SnSi4C3Ge2 (R3m), (11-20) surface, 3.5 Å film / WC (remark: doubtful: it includes the strain energy of another functional's geometry) / surface energy per unit area: 0.78 J m-2
AlB3N4 (P3m1), (11-20) surface, 6.8 Å film / PBE / theoretical minimum direct band gap: 2.271 eV
orthorhombic ScTiB₄ (Immm, no. 71) / PBE / DOS within ~0.4 eV of EF: 0.231 states/eV per atom / isotropically averaged Drude plasma energy: 4.944 eV / directionally averaged resistivity–mean free path product: 12.49 10⁻¹⁶ Ω m² / mixing energy relative to TiB₂ and ScB₂ in the P6/mmm structure: 17.55 meV/atom
monoclinic HfZrTiWSi₈ (P2, no. 3) / SCAN / DOS within ~0.4 eV of EF: 0.289 states/eV per atom
B1 yttrium monobismuthide(110), d_slab = 13.2 Å / PBEsol / average nearest-neighbor distance ⟨dNN⟩: 3.078 Å / height difference between the highest and lowest nuclei in the film: 11.49 Å / shortest nearest-neighbor distance: 2.999 Å
monoclinic NbWS₃Se (C2/m, no. 12), 2D slab, 1 layer thick / vdW-DF-C09 (remark: doubtful) / WF: 5.79 eV
rhombohedral PbSi₄C₅ (R3m, no. 160), neutral missing Si atom (site 2 of 4), calculated in a cell of 30 atoms / PBE (remark: doubtful: the moment doesn't fit the electron count, so bands are partly filled on this k-mesh) / total spin magnetic moment of the cell: 1.125 Bohr magnetons / maximum site-projected spin moment: 0.275 Bohr magnetons
orthorhombic Ag₂PdSn(100) (Pmmn, no. 59), d_slab = 4.6 Å / LDA / average nearest-neighbor distance ⟨dNN⟩: 2.681 Å / height difference between the highest and lowest nuclei in the film: 2.512 Å / shortest nearest-neighbor distance: 2.635 Å